Computed values

Task: estimate the HISS result for an As vacancy near the interface of Al2O3 on cation-terminated In0.5Ga0.5As(001) (2.0 Å into the In0.5Ga0.5As from interface 1, its upper cation-terminated (001) face against Al2O3) (remark: one site in one model; a metastable level in HSE06; includes a wider rearrangement of the stack; the same calculation in HSE06 missed its lab check).
Answer: Fermi level position above the In0.5Ga0.5As VBM where the stable charge state changes between 0 and -1 0.74 eV